The reaction [C4H9S]* + Ru(PhEt)(Et-chd) → [C4H9S]Ru(PhEt)* + Et-chd (Ru(PhEt)(Et-chd) = (1-ethyl-1,4-cyclohexadiene)(ethylbenzene)ruthenium) at a full inhibitor layer of butanethiol (bound by BuSH → C4H9S* + ½ H2; 5.7 per nm²) on bare Ru(0001) (1.57 nm² cell, gas at 10 Pa) was studied in transition-state theory on r²SCAN+rVV10 (remark: not checked against measurements; from a constrained structure, not a true saddle; its electronic state is in doubt; with estimated vibrations), where its Arrhenius parameter Ea for the rate constant from the adsorbed state at 250 °C equals 6.93 eV, its log10 of the pre-exponential factor for the reaction from the adsorbed state in s⁻¹ at 250 °C equals 15.0, its log10(k/s⁻¹) from the adsorbed state at 250 °C equals -51.7 and its decadic logarithm of the reaction probability per incident molecule at 250 °C equals -66.4.
A Ga atom (with a share of the trapped electrons; neighbours O at 1.92, 1.98, 2.00 and 2.05 Å; nearest metal Ga at 2.63 Å; 1.58 Å from the defect) at an O vacancy (charge 0; the missing O was bonded to 3 Ga; nearest metals Ga at 1.5 Å, Ga at 1.6 Å, Ga at 2.5 Å, Ga at 3.3 Å and Ga at 3.3 Å) in a-Ga2O3 was studied in LAK ΔSCF on r²SCAN geometries (remark: not checked against measurements; a learned potential made the glass), where its Ga 2p core-level binding energy shift relative to the Ga average in the defect-free film equals -0.45 eV.
The band of the O-H stretch of hydrogen-bonded OH bonded to two Hf (3 modes per cell) on hydroxylated monoclinic HfO2(-111) with terminal and bridging OH densities of 2.3 and 2.3 nm⁻² respectively (1.3 nm² surface cell) was studied in r²SCAN+rVV10 (remark: such values missed their lab check in r2SCAN+rVV10; rough for a hydrogen-bonded group), where its fundamental frequency in the Morse oscillator model equals 2811 cm-1.
The reaction SiH2Cl2 → SiH2Cl* + Cl* (opening one of the surface's Si-Ge bonds) on Cl-covered Si0.5Ge0.5(100)-(2×1) in which both atoms of every dimer carry one Cl each (surface cell area 1.22 nm²) was studied in HSE06-D3(BJ)//r²SCAN+rVV10 (remark: r2SCAN+rVV10 missed its lab check on barriers; a lower path may exist; one random arrangement of the alloy), where its energy barrier with respect to the adsorbed state equals 2.35 eV and its transition-state energy relative to the separated reactants equals 2.04 eV.
N on Si's site next to a vacancy of Si in diamond cubic Si in Fd-3m (charge 0, spin 1/2, about Cs symmetry, nucleus: Si with 4 Si at 2.36 Å, 3.8 Å from the atom with the most spin) was studied in PBEsol on HSE06 geometries (remark: the isotropic part lacks core polarization), where its ²⁹Si isotropic hf coupling (Axx + Ayy + Azz)/3 equals -20.9 MHz and its axial spin-dipolar term b of the ²⁹Si A-tensor (A∥ = a_iso + 2b) equals -4.36 MHz.
An oxygen–titanium divacancy (V_O–V_Ti) in antiferrodistortive strontium titanate (charge -2, on the O site with 2 Ti at 1.96 Å and 4 Sr at 2.67 to 2.85 Å, atom: Ti with 5 O at 1.78 to 1.95 Å, 2.1 Å from the defect) was studied in DFT-r2SCAN, where its Ti Bader charge q (ground state) equals 2.18 e and its Bader charge difference Δq of Ti (defective minus pristine crystal) equals -0.11 e.
wurtzite Al0.75Sc0.25N with Zn on 8.33% of the cation sites and Si on 8.33% of the cation sites (stress-free, one quasi-random Al28Sc12Si4Zn4N48 cell) was studied in r²SCAN+rVV10, where its vL along c at constant D equals 9.05 km s⁻¹.
An Al vacancy (V_Al) in Ru2Al3 in I4/mmm, no. 139 (Al site, Wyckoff 4e) was studied in PBEsol + dilute-defect thermodynamics (remark: not checked against measurements), where its effective E_f of the defect in stoichiometric material at low T equals 2.25 eV.
Within DFT-HSE06, an Y substitutional on Si (Y_Si) in beta-silicon nitride (charge +1, spin 1, about Cs symmetry, nucleus: Si with 4 N at 1.73 to 1.75 Å, 3.32 Å from the atom with the most spin, mean of 2 alike) (remark: the isotropic part lacks core polarization) is found to have a ²⁹Si isotropic hf coupling (Axx + Ayy + Azz)/3 of 2.96 MHz and an axial spin-dipolar term b of the ²⁹Si A-tensor (A∥ = a_iso + 2b) of -0.43 MHz.
the gas-phase dissociative ionization e⁻ + ZnMe(SH) → Zn(SH)⁺ + CH3 + 2 e⁻ was studied in CCSD(T)//ωB97X-D3(BJ) (remark: not checked against measurements), where its Eth (thermochemical, 0 K) equals 11.34 eV.
the aqueous Si-Si cleavage reaction between HF and the Si(OH)3-SiH3 cluster model of silicon (no further explicit waters, etchant at 1 mol/L, an alternative to the lowest path found, dissociative path) was studied in LC-ωPBE-D3(BJ)/SMD//B3LYP-D4 (remark: this method missed its lab check), where its activation free energy at 25 °C (largest rise from the reactants or any earlier minimum) equals 179.5 kJ/mol.
gaseous Ir(NH2)2⁺ (triplet, cation of: diamidoiridium) was studied in B2GP-PLYP-D3(BJ)//ωB97X-D3(BJ) (remark: the singlet is spin-contaminated, so the true gap is probably about twice this; a ground state's spin is unsure), where its electronic energy of the singlet state with respect to the triplet state equals 0.16 eV.
Within ωB97X-D3(BJ), gaseous GeH2(AsH3)⁻ (doublet, rearranged, anion of: (arsine)dihydridogermanium) is found to have a zero-point energy of 0.900 eV, a min. harmonic vib. freq. of 53 cm-1 and a highest harmonic vibrational frequency of 2249 cm-1.
Within r²SCAN+rVV10, the band of the scissor of CH2 bonded to two C (mixed with the antisymmetric deformation of CH3 bonded to O; antisymmetric deformation of CH3 bonded to C; 2 modes per cell) at the reacting site after the step O-H* + Si(nPr)(OMe)3 → O-Si(nPr)(OMe)2* + MeOH on hydroxylated (101) face of α-cristobalite SiO2 with 4.9 OH nm⁻² present as single silanols (1.6 nm² surface cell) (remark: not checked against measurements; the product may have lower forms) is found to have an IR intensity per cell with the field normal to the surface of 2.2 km/mol.
one added water molecule (whole or as two hydroxyls) in amorphous In-Zn oxide (In:Zn = 2:1) (at a site beside a void where it rests at charge 0 as two hydroxyls, with O bonded to Zn at 1.94 Å, In at 2.24 Å, and O bonded to Zn at 2.10 Å, In at 2.21 Å, In at 2.25 Å, Fermi level at the conduction band minimum, against water vapour) was studied in DFT-HSE06 (remark: a learned potential made the glass; not checked against measurements, and a related check on crystals missed; without dispersion; one site in one model), where its E^f (q = 0) equals -2.12 eV.
Within HSE06 + Boltzmann transport with a constant mean free path, TaBe3 in R-3m (r2SCAN structure) (remark: the same calculation in r2SCAN missed its lab check; the mean Hall coefficient's sign depends on the scattering that is assumed) is found to have an ordinary Hall effect (OHE) coefficient in a weak a-axis magnetic field at 295 K (negative for electrons) of -0.436 ×10⁻¹⁰ m³/C, a weak-field ordinary Hall constant at 295 K for a c-axis field (positive if hole-like) of -2.35 ×10⁻¹⁰ m³/C and an ordinary ⟨RH⟩ (295 K, B → 0, orientation average) of -1.07 ×10⁻¹⁰ m³/C.
Within detailed balance with unit sticking on optB88-vdW//rev-vdW-DF2, cyclo-CH2CH2CH2CHCH adsorbed on the Ni/Si-terminated NiSi(111) surface (remark: the same calculation in rev-vdW-DF2 missed its lab check on binding energies) is found to have a log10 of the thermal desorption rate constant k_des in s⁻¹ at 200 °C of 0.3, a log10 of the thermal desorption rate constant k_des in s⁻¹ at 300 °C of 3.4 and a log10 of the thermal desorption rate constant k_des in s⁻¹ at 400 °C of 5.5.
A Rh substitutional on Sn (Rh_Sn) in alpha-tin monoxide was studied in r²SCAN+rVV10, where its rhodium Bader net charge at a total defect charge of 0 equals 0.78 e and its rhodium Bader net charge at a total defect charge of -1 equals 0.50 e.
Within HSE06 on r²SCAN geometries, an O atom (bonded to 2 Ga and 2 Zn; 2.74 Å from the defect) at an O vacancy (charge 0; the missing O was bonded to 1 In, 1 Ga and 2 Zn; nearest metals Ga at 1.7 Å, Zn at 1.7 Å, Zn at 1.9 Å, In at 2.8 Å and Ga at 3.5 Å) in non-crystalline In–Ga–Zn oxide with [In]:[Ga]:[Zn] = 1:3:6 (remark: such values missed their lab check; a learned potential made the glass; the sign means little, as η is near 1) is found to have an oxygen-17 quadrupolar coupling C_Q of -2.66 MHz.
a short-circuited Ru(0001)/Hf0.5Zr0.5O2(111)/Ru(0001) capacitor with a polar Pca2_1 film (6 cation planes thick, ordered alloy, hcp Ru strained to fit the film, abrupt single-domain model, polarization counted from cubic fluorite, with 1/4 O added for each outermost cation at its top interface, polarized away from the top interface, planes counted from the interface that the polarization points away from) was studied in r²SCAN+rVV10 (remark: not checked against measurements), where its DOS at the Fermi level in cation layer 1 equals 0.060 per eV per cation, its DOS at the Fermi level in cation layer 2 equals 0.0029 per eV per cation, its DOS at the Fermi level in cation layer 3 equals 0.00015 per eV per cation, its DOS at the Fermi level in cation layer 4 equals 0.00032 per eV per cation, its DOS at the Fermi level in cation layer 5 equals 0.0062 per eV per cation and its DOS at the Fermi level in cation layer 6 equals 0.12 per eV per cation.
the Al vacancy on Al/Sc-terminated L12 Al3Sc(211) (ideal cut, lowest-energy termination) was studied in RPBE (remark: the same calculation in r2SCAN missed its lab check on pure metals' adatoms; a lower path may exist), where its migration barrier across [01-1] equals 2.22 eV and its diffusion activation energy Q = E_f + Em across [01-1], stoichiometric crystal at 300 °C equals 2.88 eV.
the gas-phase reaction SiF3(NHiPr) → SiF3 + NHiPr was studied in ωB97M(2)//PBE0-D3(BJ) (remark: not checked against measurements), where its bond dissociation enthalpy at 298 K equals 476.3 kJ/mol.
Within DFT-r2SCAN, one additional F atom incorporated in an amorphous W2N matrix (in one cell, at the highest saddle of the easiest endless path, with nearby atoms W 2.07, N 2.24, N 2.27, N 2.35, W 2.49 Å away, without zero-point energy) (remark: not checked against measurements; for H in metallic glasses such barriers are mostly above the measured ones; a learned potential made the glass) is found to have an activation energy for permeation per atom relative to F2 gas of -0.02 eV.
ferroelectric orthorhombic (Pca2_1) HfO2(111) sandwiched between short-circuited N-terminated VN(111) electrodes (d = 6 cation planes, B1-phase VN strained to be commensurate with the film, one domain, abrupt junctions, P referred to the cubic fluorite parent phase) was studied in RPBE on r²SCAN+rVV10 geometries (remark: not checked against measurements; the electrode is strained by up to 7.3%; an electrode reconstructed; sensitive to the k-mesh; sensitive to spin), where its out-of-plane internal field E_int in the film (positive if parallel to the polarization) equals 1.4 MV/cm.